{"compound": "NaInSn₂Se₂S₄", "space_group": "C2/m, No. 12", "method": "r2SCAN+rVV10", "ρ_calc [g/cc]": 4.37, "energy above the convex hull of competing phases [meV/atom]": 18, "E_coh per atom [eV per atom]": 3.57}